{"compound": "Nd2O3 (0001) (P-3m1)/Ba3P2O8 (0001) (R-3m) stack", "method": "r2SCAN+rVV10", "separation work [J/m2]": 0.791, "shortest distance across the interface [Å]": 2.40, "interface dipole [eV]": 2.33}
{"compound": "NbSe2 (0001) (P6_3/mmc)/Pt2B (10-10) (P6_3/mmc) stack", "method": "r2SCAN+rVV10", "separation work [J/m2]": 1.26, "shortest distance across the interface [Å]": 2.16, "contact potential difference [eV]": 0.225}
{"compound": "Fd-3m Si(100) on P4/nmm BiOCl(001)", "method": "r2SCAN+rVV10", "separation work [J/m2]": 0.307, "shortest distance across the interface [Å]": 2.63, "interface dipole [eV]": 0.823}
{"compound": "P4132 Nb3Al2C(110) on P42/mnm MnF2(110)", "method": "r2SCAN+rVV10 with HSE06 band edges", "remark": "this method failed a lab check: a barrier's change between two metals on one substrate", "barrier height ΦBn [eV]": 1.68, "barrier height ΦBp [eV]": 3.14}
{"compound": "MoN (11-20) (P6_3mc)/HfB2 (11-20) (P6/mmm) stack", "method": "r2SCAN+rVV10", "separation work [J/m2]": 3.78, "shortest distance across the interface [Å]": 1.51, "contact potential difference [eV]": -0.266}
{"compound": "WC (10-11) (P-6m2)/CuAl2 (101) (I4/mcm) stack", "method": "r2SCAN+rVV10", "separation work [J/m2]": 3.56, "shortest distance across the interface [Å]": 2.10, "contact potential difference [eV]": -0.488}
{"compound": "AgAlS2 (103) (I-42d)/Ba3As2O8 (0001) (R-3m) stack", "method": "r2SCAN+rVV10", "separation work [J/m2]": 0.406, "shortest distance across the interface [Å]": 2.17, "interface dipole [eV]": 1.68}
{"compound": "film of Ca4As2O (001) (I4/mmm) on CuI (110) (F-43m)", "method": "r2SCAN+rVV10 with HSE06 band edges", "valence-band edge of the film above that of the substrate [eV]": 0.339, "conduction-band edge of the film above that of the substrate [eV]": -0.358}
{"compound": "RhGe/InGaAs2 (001)", "method": "r²SCAN", "specific interfacial energy [J/m2]": 0.952}
{"compound": "Pb on SiGe(110)", "method": "r²SCAN", "specific interfacial energy [J/m2]": 0.735}
{"compound": "film of LiCl (100) (Fm-3m) on Rb2PtS2 (001) (Immm)", "method": "r2SCAN+rVV10 with HSE06 band edges", "valence-band edge of the film above that of the substrate [eV]": -3.29, "conduction-band edge of the film above that of the substrate [eV]": 2.20}
{"compound": "KCl (110) (Fm-3m)/MnTe (10-10) (P6_3/mmc) stack", "method": "r2SCAN+rVV10", "separation work [J/m2]": 0.164, "shortest distance across the interface [Å]": 3.51, "interface dipole [eV]": -0.187}
{"compound": "NaCl (100) (Fm-3m)/Nd2O2Se (01-11) (P-3m1) stack", "method": "r2SCAN+rVV10", "separation work [J/m2]": 0.654, "shortest distance across the interface [Å]": 2.34, "interface dipole [eV]": -0.544}
{"compound": "NaCl (100) (Fm-3m)/SnO2 (100) (P4_2/mnm) stack, lattice match 2", "method": "r2SCAN+rVV10", "separation work [J/m2]": 0.356, "shortest distance across the interface [Å]": 2.30, "interface dipole [eV]": -1.17}
{"compound": "TiGe2/Si (001)", "method": "r2SCAN with HSE06 band edges", "barrier height ΦBn [eV]": 0.281, "barrier height ΦBp [eV]": 0.838}
{"compound": "Ti5Si3/ZnS (110)", "method": "r²SCAN", "specific interfacial energy [J/m2]": 0.107}
{"compound": "BeF2 (10-10) (P3_121)/ScNbO4 (010) (P2/c) stack", "method": "r2SCAN+rVV10", "separation work [J/m2]": 1.55, "shortest distance across the interface [Å]": 1.65, "interface dipole [eV]": 2.22}
{"compound": "P63/mmc MoS2(0001) on Fm-3m PbF2(111)", "method": "r2SCAN+rVV10 with HSE06 band edges", "valence-band edge of the film above that of the substrate [eV]": 1.78, "conduction-band edge of the film above that of the substrate [eV]": -2.20}
{"compound": "film of CaF2 (110) (Fm-3m) on AlAs (110) (F-43m)", "method": "r2SCAN+rVV10 with HSE06 band edges", "valence-band edge of the film above that of the substrate [eV]": -5.66, "conduction-band edge of the film above that of the substrate [eV]": 1.85}
{"compound": "TaB2/CdSe (000-1)", "method": "r²SCAN", "specific interfacial energy [J/m2]": 1.03}
{"compound": "Cu2Zr2Y2O", "space_group": "I4/mmm", "method": "r²SCAN", "weight gain in the first step of magnesium uptake [%]": 3.2}
{"compound": "P42/mnm TaO2(100) on F-43m ZnSe(110)", "method": "r2SCAN+rVV10", "shortest distance across the interface [Å]": 2.06, "interface dipole [eV]": 0.0619}
{"compound": "film of RbBr (110) (Fm-3m) on K2Se (111) (Fm-3m)", "method": "r2SCAN+rVV10 with HSE06 band edges", "valence-band edge of the film above that of the substrate [eV]": -2.25, "conduction-band edge of the film above that of the substrate [eV]": 0.150}
{"compound": "TaN (100) (Fm-3m)/SrZnO2 (101) (Pnma) stack", "method": "r2SCAN+rVV10", "remark": "this method failed a lab check: work of separation", "separation work [J/m2]": 1.17}